DFT results

amorphous HfO2 with 6.7 OH per nm², then modified (added HCl: 3.3 per nm²), recoil ejection of HfCl(OH2) from the surface, kick along the outward normal to the group fragment of 1 Hf, 1 Cl, 1 O and 2 H as a whole, which has 5 Hf-O bonds to the surface and whose Hf lies 2.37 Å below the highest atom, 1.19 nm² cell at 0 K, one trajectory after a recoil of 11.6 eV, the departing fragment being the kicked atoms with any ligands that hung on them, less any that have broken away by r²SCAN molecular dynamics (remark: may be off, as the trajectory didn't conserve energy well; a learned potential made the glass) → Δz of the departing fragment at 283.3 fs 3.51 angstrom, Δz of the departing fragment at 380.8 fs 4.01 angstrom, Δz of the departing fragment at 430.3 fs 4.60 angstrom